Simulation summary

DFT (r2SCAN) run on tetragonal Pt2SrZn2 (No. 139) finished: quadrupole coupling size (Zn) = 3.83 MHz, highest NQR line (Zn) = 1.15 MHz